First-principles data

Formula; Symmetry; Case; Theory; Cutoff frequency for 50% of the phonon heat transport [cm-1]; Cutoff frequency for 90% of the phonon heat transport [cm-1]
Ba3Zr2S7; P42/mnm; at 300 K; r2SCAN+rVV10; 101; 211
SnIrS; P21/c; calculated at 600 K; r2SCAN; 50; 101
KTbS2; R-3m; calculated at 300 K; r2SCAN+rVV10; 65; 126
MgGaN; P4/nmm; calculated at 600 K; r2SCAN; 97; 324